{"compound": "amorphous indium gallium zinc oxide with an atomic ratio of In:Ga:Zn = 1:4:1", "system": "Ga atom (neighbours O at 1.89, 1.91, 1.92, 1.94 and 2.20 Å; nearest metal Ga at 3.00 Å; 2.07 Å from the defect) at an O vacancy (charge +2; the missing O was bonded to 1 In and 2 Ga; nearest metals Ga at 2.1 Å, Ga at 2.3 Å, Ga at 2.5 Å, In at 2.9 Å and Ga at 2.9 Å)", "method": "r2SCAN", "remark": "not checked against measurements; a learned potential made the glass; without the cell's charged background, about 0.2 eV higher per unit of positive charge; with the core hole its sign may differ", "initial-state Ga 1s binding-energy shift (relative to its element's mean in the defect-free film) [eV]": 0.85, "initial-state Ga 1s binding-energy shift (relative to the same atom without the defect) [eV]": 0.82}
{"compound": "amorphous phase of InGaZnO₄ (3 K/ps quench)", "system": "Ga atom (neighbours O at 1.82, 1.85 and 1.85 Å; H at 1.66 Å; nearest metal Zn at 3.02 Å; 1.66 Å from the defect) at an O vacancy holding two H (charge +2; as one H on metal and a hydroxyl; the missing O was bonded to 1 In, 1 Ga and 1 Zn; nearest metals In at 2.0 Å, Ga at 2.0 Å, Zn at 2.5 Å, Zn at 2.9 Å and Ga at 2.9 Å)", "method": "r2SCAN", "remark": "not checked against measurements; a learned potential made the glass; without the cell's charged background, about 0.2 eV higher per unit of positive charge; with the core hole its sign may differ", "initial-state Ga 1s binding-energy shift (relative to its element's mean in the defect-free film) [eV]": 0.62, "initial-state Ga 1s binding-energy shift (relative to the same atom without the defect) [eV]": 0.42}
{"compound": "am-Ga₂O₃", "system": "Ga atom (bonded to 4 O; 2.75 Å from the defect) at an O vacancy holding two H (charge +2; as one H on metal and a hydroxyl; the missing O was bonded to 3 Ga; nearest metals Ga at 1.8 Å, Ga at 1.8 Å, Ga at 2.6 Å, Ga at 3.1 Å and Ga at 3.5 Å)", "method": "r2SCAN", "remark": "not checked against measurements; a learned potential made the glass; without the cell's charged background, about 0.2 eV higher per unit of positive charge; with the core hole its sign may differ", "initial-state Ga 1s binding-energy shift (relative to its element's mean in the defect-free film) [eV]": 0.47, "initial-state Ga 1s binding-energy shift (relative to the same atom without the defect) [eV]": 0.28}
{"compound": "amorphous indium gallium zinc oxide with an atomic ratio of In:Ga:Zn = 10:1:1", "system": "Ga atom (bonded to 6 O; 3.51 Å from the defect) at interstitial H (charge -1; as H on metal; nearest metals In at 1.8 Å, In at 2.7 Å, In at 2.7 Å, In at 3.1 Å and In at 3.1 Å)", "method": "r2SCAN", "remark": "not checked against measurements; a learned potential made the glass; usually not the lowest form at this charge; without the cell's charged background, about 0.2 eV higher per unit of positive charge; with the core hole its sign may differ", "initial-state Ga 1s binding-energy shift (relative to its element's mean in the defect-free film) [eV]": -0.22, "initial-state Ga 1s binding-energy shift (relative to the same atom without the defect) [eV]": -0.08}
{"compound": "amorphous indium gallium zinc oxide with an atomic ratio of In:Ga:Zn = 1:3:2", "system": "Ga atom (bonded to 4 O; 3.43 Å from the defect) at an O vacancy (charge +2; the missing O was bonded to 1 In, 1 Ga and 1 Zn; nearest metals Zn at 2.4 Å, In at 2.9 Å, Ga at 3.2 Å, Ga at 3.3 Å and Ga at 3.4 Å)", "method": "r2SCAN", "remark": "not checked against measurements; a learned potential made the glass; without the cell's charged background, about 0.2 eV higher per unit of positive charge; with the core hole its sign may differ", "initial-state Ga 1s binding-energy shift (relative to its element's mean in the defect-free film) [eV]": 0.24, "initial-state Ga 1s binding-energy shift (relative to the same atom without the defect) [eV]": 0.18}
{"compound": "amorphous indium gallium zinc oxide with an atomic ratio of In:Ga:Zn = 1:3:6", "system": "Ga atom (bonded to 4 O; 3.13 Å from the defect) at interstitial H (charge -1; as H on metal; nearest metals Ga at 1.6 Å, In at 2.4 Å, Zn at 2.9 Å, Ga at 2.9 Å and Ga at 3.0 Å)", "method": "r2SCAN", "remark": "not checked against measurements; a learned potential made the glass; usually not the lowest form at this charge; without the cell's charged background, about 0.2 eV higher per unit of positive charge; with the core hole its sign may differ", "initial-state Ga 1s binding-energy shift (relative to its element's mean in the defect-free film) [eV]": 0.33, "initial-state Ga 1s binding-energy shift (relative to the same atom without the defect) [eV]": 0.04}
{"compound": "amorphous indium gallium zinc oxide with an atomic ratio of In:Ga:Zn = 1:2:1", "system": "Ga atom (with a share of the trapped electrons; neighbours O at 1.84, 1.86 and 1.91 Å; nearest metal Zn at 2.57 Å; 1.65 Å from the defect) at an O vacancy (charge 0; the missing O was bonded to 2 Ga and 1 Zn; nearest metals Zn at 1.6 Å, Ga at 1.6 Å, Ga at 1.6 Å, Ga at 3.1 Å and Ga at 3.3 Å)", "method": "r2SCAN", "remark": "not checked against measurements; a learned potential made the glass; with the core hole its sign may differ", "initial-state Ga 1s binding-energy shift (relative to its element's mean in the defect-free film) [eV]": 0.51, "initial-state Ga 1s binding-energy shift (relative to the same atom without the defect) [eV]": 0.45}
{"compound": "amorphous oxide of Ga and Zn in the atomic ratio 5:1", "system": "Ga atom (bonded to 5 O; 3.77 Å from the defect) at interstitial H (charge -1; as H on metal; nearest metals Ga at 1.5 Å, Ga at 2.0 Å, Ga at 3.2 Å, Zn at 3.3 Å and Ga at 3.6 Å)", "method": "r2SCAN", "remark": "not checked against measurements; a learned potential made the glass; usually not the lowest form at this charge; includes a lasting rearrangement of the glass; without the cell's charged background, about 0.2 eV higher per unit of positive charge; with the core hole its sign may differ", "initial-state Ga 1s binding-energy shift (relative to its element's mean in the defect-free film) [eV]": 0.15, "initial-state Ga 1s binding-energy shift (relative to the same atom without the defect) [eV]": -0.36}
{"compound": "amorphous indium gallium zinc oxide with an atomic ratio of In:Ga:Zn = 1:1:4", "system": "Ga atom (bonded to 4 O; 3.70 Å from the defect) at an O vacancy holding one H (charge +1; as H on metal; the missing O was bonded to 1 In, 1 Ga and 1 Zn; nearest metals In at 1.8 Å, Zn at 2.5 Å, Ga at 2.6 Å, In at 3.2 Å and Zn at 3.4 Å)", "method": "r2SCAN", "remark": "not checked against measurements; a learned potential made the glass; without the cell's charged background, about 0.2 eV higher per unit of positive charge; with the core hole its sign may differ", "initial-state Ga 1s binding-energy shift (relative to its element's mean in the defect-free film) [eV]": 0.38, "initial-state Ga 1s binding-energy shift (relative to the same atom without the defect) [eV]": -0.02}
{"compound": "amorphous indium gallium zinc oxide with an atomic ratio of In:Ga:Zn = 2:3:1", "system": "Ga atom (bonded to 6 O; to 5 O without the defect; 2.44 Å from the defect) at interstitial H (charge -1; as a hydroxyl; nearest metals Ga at 2.3 Å, Ga at 2.4 Å, Ga at 2.5 Å, In at 2.5 Å and In at 2.8 Å)", "method": "r2SCAN", "remark": "not checked against measurements; a learned potential made the glass; it may ionize in a larger cell; metals trap two of the electrons, and in HSE06 such forms are almost never as stable as charge +1; without the cell's charged background, about 0.2 eV higher per unit of positive charge; with the core hole its sign may differ", "initial-state Ga 1s binding-energy shift (relative to its element's mean in the defect-free film) [eV]": -0.69, "initial-state Ga 1s binding-energy shift (relative to the same atom without the defect) [eV]": -0.24}
{"compound": "amorphous oxide of In and Ga in the atomic ratio 1:2", "system": "Ga atom (bonded to 4 O; 2.40 Å from the defect) at an O vacancy (charge +2; the missing O was bonded to 2 In and 2 Ga; nearest metals In at 2.1 Å, Ga at 2.4 Å, Ga at 2.5 Å, In at 2.5 Å and Ga at 3.6 Å)", "method": "r2SCAN", "remark": "not checked against measurements; a learned potential made the glass; without the cell's charged background, about 0.2 eV higher per unit of positive charge; with the core hole its sign may differ", "initial-state Ga 1s binding-energy shift (relative to its element's mean in the defect-free film) [eV]": 0.21, "initial-state Ga 1s binding-energy shift (relative to the same atom without the defect) [eV]": 0.50}
{"compound": "amorphous oxide of In and Ga in the atomic ratio 1:5", "system": "Ga atom (bonded to 4 O; 3.43 Å from the defect) at an O vacancy (charge 0; the missing O was bonded to 3 Ga; nearest metals Ga at 1.4 Å, Ga at 1.5 Å, Ga at 2.3 Å, Ga at 2.7 Å and Ga at 3.4 Å)", "method": "r2SCAN", "remark": "not checked against measurements; a learned potential made the glass; includes a lasting rearrangement of the glass; with the core hole its sign may differ", "initial-state Ga 1s binding-energy shift (relative to its element's mean in the defect-free film) [eV]": 0.11, "initial-state Ga 1s binding-energy shift (relative to the same atom without the defect) [eV]": 0.25}
{"compound": "amorphous In-Ga-Zn oxide (In:Ga:Zn = 2:1:1)", "system": "Ga atom (bonded to 4 O; 2.33 Å from the defect) at interstitial H (charge -1; as a hydroxyl; nearest metals Ga at 2.3 Å, Zn at 2.5 Å, In at 2.7 Å, In at 2.8 Å and Zn at 2.8 Å)", "method": "r2SCAN", "remark": "not checked against measurements; a learned potential made the glass; it may ionize in a larger cell; metals trap two of the electrons, and in HSE06 such forms are almost never as stable as charge +1; includes a lasting rearrangement of the glass; without the cell's charged background, about 0.2 eV higher per unit of positive charge; with the core hole its sign may differ", "initial-state Ga 1s binding-energy shift (relative to its element's mean in the defect-free film) [eV]": 0.04, "initial-state Ga 1s binding-energy shift (relative to the same atom without the defect) [eV]": 0.68}